Computed values

[r2SCAN+U] CaLaFeO4 in Cmc21: density = 5.40 g/cm³, energy above competing phases = 59 meV/atom
[DFT (r2SCAN)] LaPdSb in P63mc: density = 7.96 g/cm³, cohesive energy = 4.79 eV/atom, states at Fermi level = 0.138 per eV per atom
[DFT (r2SCAN)] LiBaSn intermetallic in P63/mmc: density = 4.36 g/cm³, cohesive energy = 2.84 eV/atom, states at Fermi level = 0.547 per eV per atom
[r2SCAN+U] copper tantalum oxide (Cu2Ta4O11) in P1: density = 8.17 g/cm³
[r2SCAN+rVV10] In4SeS4 in C2/m: density = 5.34 g/cm³, cohesive energy = 3.50 eV/atom, states at Fermi level = 0.22 per eV per atom
[DFT (r2SCAN)] magnesium hafnium oxide (MgHfO2) in R3m: density = 9.15 g/cm³, energy above competing phases = 255 meV/atom, cohesive energy = 6.10 eV/atom
[DFT (r2SCAN)] ordered Sr0.5Ca0.5O in R-3m: density = 4.30 g/cm³, cohesive energy = 5.45 eV/atom
[r2SCAN+rVV10] CaSn(OH)2S2 in P-3m1: density = 3.38 g/cm³, energy above competing phases = 43 meV/atom, cohesive energy = 4.23 eV/atom
[r2SCAN+U] copper indium oxide (Cu3InO6) in Cmmm: density = 6.40 g/cm³, energy above competing phases = 112 meV/atom
[r2SCAN+rVV10] CuGaTeSe in Cc: density = 5.85 g/cm³, energy above competing phases = 14 meV/atom, cohesive energy = 3.52 eV/atom
[r2SCAN+rVV10] scandium bromide (ScBr3) in P63/mcm: density = 3.79 g/cm³, energy above competing phases = 61 meV/atom, cohesive energy = 4.06 eV/atom; vs measured: ScBr3 (R-3): density = 3.914 g/cm³, cohesive energy = 3.68 eV per atom (heats of formation)
[DFT (r2SCAN)] bismuth ruthenium fluoride (BiRuF6) in R-3: density = 5.83 g/cm³, energy above competing phases = 69 meV/atom, cohesive energy = 3.90 eV/atom
[r2SCAN+U] rhodium vanadium oxide (RhVO4) in Cc: density = 5.84 g/cm³, energy above competing phases = 13 meV/atom
[DFT (r2SCAN)] beryllium vanadium selenide (BeV4Se8) in F-43m: density = 5.44 g/cm³, energy above competing phases = -7 meV/atom, cohesive energy = 4.22 eV/atom
[DFT (r2SCAN)] Li2SnSiTe4 in I-42m: density = 4.77 g/cm³, energy above competing phases = 69 meV/atom, cohesive energy = 3.02 eV/atom
[DFT (r2SCAN)] NaPbMgInSe4 in Imma: density = 5.83 g/cm³, energy above competing phases = 46 meV/atom, cohesive energy = 3.26 eV/atom
[DFT (r2SCAN)] Cu6AlSi in Pmm2: density = 7.62 g/cm³, energy above competing phases = 65 meV/atom, cohesive energy = 4.03 eV/atom, states at Fermi level = 0.27 per eV per atom
[DFT (r2SCAN)] lithium hafnium cadmium boride (LiHfCdB3) in P-3m1: density = 7.39 g/cm³, energy above competing phases = 43 meV/atom, cohesive energy = 5.22 eV/atom, states at Fermi level = 0.17 per eV per atom
[r2SCAN+rVV10] NaLaCd2Te2S2 in R-3m: density = 4.84 g/cm³, energy above competing phases = 47 meV/atom, cohesive energy = 3.67 eV/atom
[DFT (r2SCAN)] Mg2SnGeSb4 in I-4: density = 4.56 g/cm³, energy above competing phases = 45 meV/atom, cohesive energy = 2.77 eV/atom
[DFT (r2SCAN)] lead lanthanum copper oxide (Pb2LaCu3O7) in Pmmm: density = 8.28 g/cm³, energy above competing phases = 142 meV/atom, cohesive energy = 4.52 eV/atom, states at Fermi level = 0.25 per eV per atom
[DFT (r2SCAN)] CoSn intermetallic in P6/mmm: density = 8.62 g/cm³, cohesive energy = 3.94 eV/atom, states at Fermi level = 0.507 per eV per atom
[DFT (r2SCAN)] aluminum tungsten nitride (Al2WN4) in I-42d: density = 5.86 g/cm³, energy above competing phases = 107 meV/atom, cohesive energy = 5.93 eV/atom
[DFT (r2SCAN)] Ba6Sn2NH in Fm-3m: density = 5.24 g/cm³, energy above competing phases = -39 meV/atom, cohesive energy = 3.36 eV/atom, states at Fermi level = 0.02 per eV per atom
[optB86b-vdW] PbF4 in I4/mmm: density = 6.27 g/cm³, energy above competing phases = 27 meV/atom; vs measured: density = 6.7 g/cm³ (tetragonal, 298 K)
[DFT (r2SCAN)] AlN in P6422: density = 3.61 g/cm³, cohesive energy = 5.40 eV/atom; vs measured: AlN (P63mc): cohesive energy = 5.76 eV per atom (heats of formation); AlN (wurtzite, P63mc): density = 3.26 g/cm³ (300 K)
[r2SCAN+U] mercury molybdenum oxide (Hg3MoO6) in Ia-3: density = 8.42 g/cm³, energy above competing phases = 140 meV/atom
[DFT (r2SCAN)] Ag2Zn2ThSiO4(AsO4)2 in C2/c: density = 6.05 g/cm³, energy above competing phases = 58 meV/atom, cohesive energy = 4.85 eV/atom
[r2SCAN+rVV10] manganese aluminum silicide (MnAlSi) in C2/c: density = 4.99 g/cm³, cohesive energy = 4.25 eV/atom
[DFT (PBEsol)] lanthanum zinc silicide (LaZnSi3) in I4mm: density = 5.20 g/cm³, energy above competing phases = 97 meV/atom, states at Fermi level = 0.36 per eV per atom
[r2SCAN+rVV10] bismuth telluride (Bi3Te4) in R-3m: density = 7.83 g/cm³, energy above competing phases = 68 meV/atom, cohesive energy = 2.71 eV/atom, states at Fermi level = 0.47 per eV per atom
[DFT (r2SCAN)] CaPrSe2 in P4/mmm: density = 5.25 g/cm³, energy above competing phases = 31 meV/atom, states at Fermi level = 0.29 per eV per atom